Calculated properties

NC–Si–O–Si–Cl dimers; GGA-PBE; steric and strain contribution to the energy: 0.58 eV per dimer
H$_2$N–Si(NH)–NH–Si–NH$_2$ dimer on a −1% strained surface; GGA-PBE; steric and strain contribution to the energy: 1.03 eV per dimer; ionisation potential: 3.40 eV
H$_2$N–Si(O)–O–Si(NH)–OH surface dimer at a strain of +0.5%; GGA-PBE; steric and strain contribution to the energy: 1.06 eV per dimer; ionisation potential: 3.97 eV
H$_2$N–Si–Si–NH$_2$ surface dimer; GGA-PBE; steric and strain contribution to the energy: 0.12 eV per dimer; ionisation potential: 3.57 eV
F–Si(O)(O)–Si–H dimer structure subjected to −1% applied strain; GGA-PBE; steric and strain contribution to the energy: 0.72 eV per dimer; ionisation potential: 5.50 eV
HO–Si(O)–CH$_2$–Si–CN dimer on a +1% strained surface; GGA-PBE; steric and strain contribution to the energy: 0.89 eV per dimer; ionisation potential: 5.93 eV
+0.5%-strained surface terminated by HO–Si–NH–Si(O)(O)–OH dimers; GGA-PBE; steric and strain contribution to the energy: -0.11 eV per dimer; ionisation potential: 4.27 eV
Si–Si(NH) dimer capped with F on the left and OH on the right at a strain of +0.5%; GGA-PBE; steric and strain contribution to the energy: 0.95 eV per dimer
F–Si–CH$_2$–Si(NH)–F surface dimer strained by −1%; GGA-PBE; steric and strain contribution to the energy: 1.16 eV per dimer; ionisation potential: 5.17 eV
H–Si(NH)–O–Si(NH)–OCH3 dimers at −1% strain; GGA-PBE; steric and strain contribution to the energy: 2.01 eV per dimer; ionisation potential: 3.63 eV
Si–S–Si(O)(O) dimer capped with HO (left) and OCH$_3$ (right) at +0.5% applied strain; GGA-PBE; steric and strain contribution to the energy: 0.58 eV per dimer; ionisation potential: 3.93 eV
H–Si–O–Si–OH dimers; GGA-PBE; steric and strain contribution to the energy: -0.09 eV per dimer
Si–O–Si(CH$_2$) dimer capped with H$_3$CO (left) and NH$_2$ (right) at +2% applied strain; GGA-PBE; steric and strain contribution to the energy: 0.82 eV per dimer
Si–CH$_2$–Si(O)(O) dimer capped with H$_2$N– (left) and –F (right) at a strain of +1.5%; GGA-PBE; steric and strain contribution to the energy: 0.50 eV per dimer; ionisation potential: 4.52 eV
H3CO–Si–CH2–Si–NH2 dimers at −1% strain; GGA-PBE; steric and strain contribution to the energy: 0.69 eV per dimer; ionisation potential: 3.41 eV
HO–Si–CH2–Si–OH dimers at −1% strain; GGA-PBE; steric and strain contribution to the energy: 0.11 eV per dimer; ionisation potential: 4.25 eV